Calculated properties

We ran PET-MAD-S 1.6 (machine-learned potential) on Rb$_{2}$Ca$_{2}$H$_{4}$ClF [No. 139] (remark: without LO-TO splitting) and found that its highest optical phonon frequency at Γ is 1213 cm-1.